Simulation summary

crystal	space group	method	result
Ir5Bi	P-3	r²SCAN	formation energy 0.03 eV per atom
triclinic InWN3	P1	r²SCAN	density 5.73 g/cm³; energy above competing phases 85 meV/atom; cohesive energy 5.18 eV/atom; states at Fermi level 0.11 per eV per atom
(2 0 1) orthorhombic FeCo2B surface	Pnma	r²SCAN	work function 4.69 eV
(2 3 0) orthorhombic Mg2GaSbN4 surface	Pmn2_1	r²SCAN	surface energy 1.47 J/m²
SrLa3SbSe4	Pnma	r²SCAN	density 5.34 g/cm³; energy above competing phases 105 meV/atom; cohesive energy 4.99 eV/atom
orthorhombic Zn2GeO3	Pna2_1	r²SCAN	volume 13.6 Å³ per atom
(0 2 -1) triclinic Rb6PbMgSc4S12 surface	P-1	r²SCAN	surface energy 0.29 J/m²
GeB2Se5	Cmcm	r²SCAN+rVV10	magnetic moment 0.00 μB per atom
HgCdSi2P4	I-4	HSE	calculated least direct gap 2.02 eV; density 4.84 g/cm³; energy above competing phases 0 meV/atom
Ba2CoFe2O7	P-421m	r²SCAN+U	largest atomic moment 3.58 μB; magnetisation 0.30 T; lead of parallel spins over the best other order -274 meV per magnetic atom
Ti2RuO6	P42/mnm	r²SCAN+U	magnetic moment 0.00 μB per atom
trigonal Zn3CoO4	P3m1	r²SCANh	calculated least direct gap 1.40 eV; density 5.64 g/cm³; energy above competing phases 4 meV/atom